Computed values

1. rhombohedral Na$_{2}$MoBr$_{6}$ [R$\bar{3}$], -4.5% uniaxial strain along [11-20]: r2SCAN+rVV10 (remark: without LO-TO splitting) maximum zone-center phonon frequency (no LO-TO splitting) 231 cm⁻¹
2. tetragonal Nb$_{2}$W$_{2}$CN [I$\bar{4}$m2]: HSE06 computed bandgap energy 0.00 eV
3. rhombohedral In$_{8}$As$_{5}$Sb$_{3}$ [R3m]: optPBE-vdW (remark: doubtful: it includes the strain energy of another functional's geometry) formation energy from the elements -0.14 eV atom⁻¹
4. rhombohedral strontium nitride [R$\bar{3}$c]: PBEsol computed bandgap energy 0.23 eV
5. cubic CaGeF$_{6}$ [Fm$\bar{3}$m]: r2SCAN relative energy E$_{rel}$ (reference: R$\bar{3}$ structure) 6.76 meV/atom
6. Hg7S6Se [R3m]: PBEsol isotropic shear modulus μ (Hill approximation) 15.43 GPa, Hill Young's modulus E$_{H}$ 42.56 GPa, elastic tensor component C$_{11}$ 85.15 GPa, elastic tensor component C$_{12}$ 48.05 GPa, elastic tensor component C$_{13}$ 42.77 GPa, elastic tensor component C$_{33}$ 91.53 GPa
7. triclinic CaAgGaSe$_{2}$S [P1]: PBEsol CBM effective mass 0.17 m₀
8. cubic VRuP [F$\bar{4}$3m]: PET-MAD-S 1.6 (machine-learned potential) minimum optical phonon frequency ω$_{min}$ at the Γ point (imaginary modes negative) 275.1 cm⁻¹, average lattice thermal conductivity at room temperature 48.51 W/(m K), direction-averaged lattice contribution to the thermal conductivity at room temperature with every element isotopically pure 52.98 W/(m K)
9. orthorhombic AgAuCuZn [Pmmm]: rev-vdW-DF2 D(E) averaged from about 0.2 eV below to about 0.2 eV above E$_{F}$ 0.290 states/eV per atom, Fermi velocity averaged over the Fermi surface 10.25 10⁵ m/s
10. orthorhombic ScSeCl [Pmmn]: r2SCAN+rVV10+SOC V/N 24.7 Å3/atom
11. Co4P4SeS3 [R3]: r2SCAN+rVV10 V/N 13.4 Å3/atom
12. tetragonal YZnNiGe$_{2}$ [I$\bar{4}$m2]: r2SCAN formation energy from the elements -0.60 eV atom⁻¹